DFT results

ordered Hf0.75Zr0.25SnS4 (space group P2/m) / GGA-PBEsol / mean atomic volume: 22.9 Å3/atom
Mg2La12InPb (space group P1) / PET-OMat-S (machine-learned potential) / mean atomic volume: 34.1 Å3/atom